crystal, symmetry, system, method, substitution energy [eV]
Mg2AuAg, P4/mmm, "Cd substituting for Mg, 1 in 16", r2SCAN, 0.49
AlGa4In3Sb8, Pm, "Se replacing Sb (site 1 of 8), 1 out of 16", PET-MAD-S 1.6 (machine-learned potential), -0.37